- amorphous SiO2 with one OH group per six Si atoms (Si36O75H6 model), one HF molecule, in the ring of 13 Si and 13 O forming one cell's limiting constriction, whose centre lies 2.08 Å from the nearest atom of the undistorted network, shortest contact 1.59 Å for H···O: PBE0-D3(BJ) on r²SCAN+rVV10 geometries (remark: not checked against measurements; the glass is a bond-switching model) permeation energy barrier ΔE_perm (top of the easiest pathway through the glass, with the free gas as zero) 0.09 eV, migration barrier from the lowest-energy site to the highest saddle point on the most favorable path through the glass 0.64 eV